Formula & Symmetry & System & Theory & Remark & Result & expt. \\
\hline
Ti3AuAl2 & P4/mmm & neutral Ti-on-Au antisite, 24-atom cell & r2SCAN & - & density of states within about 0.4 eV of the Fermi energy 0.955 states/eV per atom & - \\
Pt-Cu-Ga compound Pt$_5$Cu$_2$Ga & Pbam, #55 & substitutional Pd impurity at the Cu site (PdCu), site fraction 1/8 & SOGGA & - & density of states within about 0.4 eV of the Fermi energy 0.697 states/eV per atom & - \\
KNaCdSnS4 & I-4 & - & r2SCAN & - & conduction-band effective mass 0.32 m₀ & - \\
YFeC & P42/mmc & Lu substituting for Y, 1 in 8 & HSE06 & - & density of states within about 0.4 eV of the Fermi energy 0.283 states/eV per atom; spin polarisation of the electronic states near the Fermi level 16.16 %; total magnetic moment per cell 22.06 μ_B; max. atomic spin moment m$_s$ 2.696 μ_B & - \\
Ta-Ti-W-Ru compound TaTi$_4$WRu$_6$ & Imm2, #44 & - & HSE06 & - & density of states within about 0.4 eV of the Fermi energy 0.432 states/eV per atom; excess enthalpy over a mechanical mixture of Immm Ta$_5$WRu$_6$ and Immm Ti$_5$WRu$_6$ 31.48 meV/atom & - \\
α-gallium sesquioxide & - & substitutional Bi impurity at the Ga site (BiGa), site fraction 1/16 & DD-RSH-CAM & - & theoretical largest spacing between adjacent energy levels near the Fermi level 4.115 eV; theoretical energy of the lowest unoccupied state relative to the highest occupied state 4.115 eV & undoped Ga2O3 (α, corundum, R-3c): band gap 5.1 eV \\
BaPdAg2Ga4 & R-3m & - & r2SCAN & - & length of lattice vector a 4.405 angstrom; c 29.57 angstrom; crystallographic density D$_x$ 7.402 g/cm^3; ⟨d$_{NN}$⟩ 2.761 angstrom; shortest nearest-neighbor distance 2.645 angstrom & - \\
indium gallium aluminum nitride InGa$_2$Al$_5$N$_8$ & P3m1, #156 & neutral N monovacancy (VN) (site 7 of 8), 64-site supercell & HSE06 & - & theoretical largest spacing between adjacent energy levels near the Fermi level 1.555 eV; theoretical energy of the lowest unoccupied state relative to the highest occupied state 0.000 eV; total magnetic moment per cell 1 μ_B; max. atomic spin moment m$_s$ 0.055 μ_B & - \\
ditantalum pentoxide (Ta$_2$O$_5$) & Cmmm, #65 & substitutional Ag impurity at the Ta site (AgTa), site fraction 1/8 & PBEsol & - & energy of substitution 13.36 eV & - \\
Ca-Au-Ga compound CaAuGa$_6$ & P4/mmm, #123 & substitutional Cu impurity at the Au site (CuAu), site fraction 1/4 & HSE06 & - & energy of substitution 0.38 eV & - \\
tantalum vanadium germanide TaVGe & P4/nmm, #129 & - & MGGAC & - & density of states within about 0.2 eV of the Fermi energy 0.532 states/eV per atom & - \\
Nb-Au compound NbAu$_2$ & I4/mmm, #139 & - & PBEsol & - & elastic stiffness constant C$_{44}$ 80.56 GPa; Poisson's ratio (Voigt–Reuss–Hill average) 0.370; polycrystalline longitudinal elastic wave velocity v$_l$ 4.035 km s⁻¹; polycrystalline transverse sound velocity 1.830 km s⁻¹; θ$_D$ from elastic constants 239.2 K & - \\
barium lead zirconium oxide BaPbZr$_2$O$_6$ & Imm2, #44 & - & HSE06 & - & theoretical band gap 4.76 eV & - \\
Fe-Co-Au compound FeCoAu$_4$ & Pm, #6 & - & r2SCAN & - & net magnetic moment μ 0.88 μB per atom & - \\
strontium magnesium rhodium arsenide Sr$_2$MgRh$_4$As$_3$ & C222, #21 & - & r2SCAN+SOC & - & density of states within about 0.4 eV of the Fermi energy 0.526 states/eV per atom & - \\
cadmium mercury zinc selenide CdHgZn$_2$Se$_4$ & Pm, #6 & - & LDA & doubtful: the gap is so narrow that the bands may be inverted & harmonic average of the effective mass of holes over crystal directions 0.075 m₀ & - \\
potassium hafnium chloride KHfCl$_3$ & P6$_3$/mmc, #194 & - & LDA & doubtful & density of states within about 0.4 eV of the Fermi energy 0.339 states/eV per atom & - \\
VH4O2Cl2 & C2/m & Br substituting for Cl, 1 in 10 & PBEsol & not the ground state & total magnetic moment per cell 15 μ_B; max. atomic spin moment m$_s$ 2.312 μ_B & - \\
Y-Rh-Pd-In compound YRhPdIn & F$\bar{4}$3m, #216 & substitutional Ir impurity at the Rh site (IrRh), site fraction 1/8 & PBEsol & - & density of states within about 0.4 eV of the Fermi energy 0.600 states/eV per atom & - \\
Pb6Te3Se2S & Pmm2 & - & r2SCAN+rVV10 & doubtful & harmonic average of the effective mass of holes over crystal directions 0.114 m₀ & - \\
scandium ruthenium iron carbide ScRuFe$_2$C & P4/mmm, #123 & neutral Ru monovacancy (VRu), 30-atom cell, μ$_i$ = μ$_i$(pure element) & N12 & doubtful: it includes the strain energy of another functional's geometry & defect formation energy 2.02 eV & - \\
MgRh4Ge6 & I-42m & (001) surface, 4.5 Å film & HSE06 & - & theoretical band gap 0.00 eV & - \\
indium gallium arsenide In$_5$Ga$_2$As$_7$ & P1, #1 & substitutional Ge impurity at the As site (GeAs) (site 7 of 7), site fraction 1/14 & LDA & doubtful: it includes the strain energy of another functional's geometry & energy of substitution 1.08 eV & - \\
magnesium zirconium antimonide MgZrSb & - & (100)-cut slab, ≈11-Å-thick layer with the outermost Mg substituted by Cd, indices in the ordered crystal's lattice basis & HSE06 & - & theoretical band gap 0.00 eV & - \\
Ni-Pd-Au-Zn compound NiPdAuZn & Pmmm, #47 & - & PBEsol & - & polycrystalline longitudinal elastic wave velocity v$_l$ 4.426 km s⁻¹; polycrystalline transverse sound velocity 2.087 km s⁻¹; θ$_D$ from elastic constants 292.0 K & - \\
LiNbO3-type zinc tin trioxide & - & substitutional Pd impurity at the Sn site (PdSn), site fraction 1/8 & MS1 & doubtful: it includes the strain energy of another functional's geometry & energy of substitution 3.81 eV & - \\
AgAuCu2F12 & C2 & - & SevenNet-l3i5 (machine-learned potential) & - & polycrystalline transverse sound velocity 1.868 km s⁻¹; θ$_D$ from elastic constants 265.3 K & - \\
Ba-Pt-In-Sn compound BaPt$_2$InSn & P$\bar{1}$, #2 & neutral C interstitial (C$_\text{i}$), 30-atom cell, μ$_i$ = μ$_i$(pure element) & rMS-RPBEl & doubtful: it includes the strain energy of another functional's geometry & defect formation energy 2.26 eV & - \\
bismuth oxyselenide (Bi$_2$O$_2$Se) & I4/mmm, #139 & substitutional Re impurity at the Bi site (ReBi), site fraction 1/18 & r2SCAN & - & theoretical largest spacing between adjacent energy levels near the Fermi level 0.355 eV; theoretical energy of the lowest unoccupied state relative to the highest occupied state 0.179 eV & - \\
Mg2Cd4Se5Te & P3m1 & Al substituting for Mg (next to 3 Se and 1 Te), 1 in 8 & PET-MAD-S 1.6 (machine-learned potential) & - & energy of substitution 1.44 eV & - \\
Na2LaO6I & R-3 & Cl substituting for O, 1 in 18 & mBEEF & - & total magnetic moment per cell 1.002 μ_B; max. atomic spin moment m$_s$ 0.194 μ_B & - \\
Ru-Co-Ni-Al compound Ru$_2$Co$_3$NiAl$_6$ & Pmmm, #47 & neutral Al monovacancy (VAl) (next to 6 Al, 4 Co, 2 Ni and 2 Ru), 24-site supercell & r2SCAN & - & mean outward relaxation of the nearest neighbours around the defect -0.024 angstrom; largest atomic shift in the host crystal 0.091 angstrom & - \\